Calculated properties

Formula & Symmetry & Case & Theory & Remark & Result \\
\hline
Co$_{3}$NiAu$_{2}$Cu$_{2}$N$_{2}$ & #69 & - & LDA & doubtful: it includes the strain energy of another functional's geometry & formation energy -0.1 eV per atom \\
CrRh(100) surface & #65 & 5.7 Å thick film & r2SCAN & doubtful & density of states within about 0.2 eV of the Fermi level 1.071 states/eV per atom \\
Au$_{3}$Ag$_{2}$In$_{2}$(100) surface & #12 & 5.9 Å thick film & PBEsol & - & surface energy 0.8 J/m² \\
Ba$_{2}$Pb(001) surface & #62 & 5.3 Å thick film & r2SCAN+rVV10 & - & work function 2.0 eV \\
MgTi$_{2}$Pt$_{2}$(100) surface & #127 & 11.3 Å thick film & optB88-vdW & - & theoretical band gap 0.0 eV \\
LaPdBi$_{2}$(101) surface & #129 & 8.4 Å thick film & PBEsol & - & surface energy 0.8 J/m² \\
Po & Pm-3m & (110) surface, 11.7 Å film & PET-MAD-S 1.6 (machine-learned potential) & - & surface energy 0.3 J/m² \\
In$_{4}$Cu$_{4}$BiSb$_{3}$ & #215 & - & r2SCAN & doubtful & density of states within about 0.4 eV of the Fermi level 0.460 states/eV per atom \\